Computed values

* Ga₂SiS (I4̄2d, no. 122): AFQMC on cohesion (with the RPA's size correction) auxiliary-field QMC cohesive energy E_coh 3.75 eV per atom, fraction of the cohesive energy due to electron correlation 42 %
* Co₂Ge (dicobalt germanide) (Pnma, no. 62), compare: mixture: PBEsol against the same mixture relaxed again formation energy with respect to competing phases (PBEsol) -19 meV atom⁻¹
* RbCaF₃ (rubidium calcium fluoride) (Pm3̄m, no. 221): HSE06 computed minimum direct band gap 8.90 eV; vs observed: band gap 10.8 eV (perovskite, impurity luminescence excitation spectrum)
* Cd₅TeSe₄ (P3m1, no. 156): r2SCAN+rVV10 net magnetization 0.00 Bohr magnetons per atom